## clean (110) surface of tantalum, surface Ta atom (bonded to 10 Ta, and to B of the adsorbate; level with the adsorbate-free surface's top heavy atom) beside the adsorbed product of the step BH3 → BH2* + H*, surface coverage 0.81 nm⁻²
RPBE ΔSCF on r2SCAN+rVV10 geometries results
remark: its lab check passed, but had no case like this; the product may have lower forms
Ta 4f7/2 core-level binding energy relative to EF (calibrated against one experimental peak): 22.00 eV
Ta 4f7/2 CLS relative to the substrate component: 0.44 eV